Computed values

MgSr2TeO6 (space group P4/mmm), P4/mmm ordered phase, 33% dissimilar pairs
functional: PET-OMAD-S (machine-learned potential)
volume: 13.3 A^3/atom

SrHfTe6, freestanding sheet, +2% in-plane biaxial strain
functional: PBEsol
remark: doubtful
WF: 5.21 eV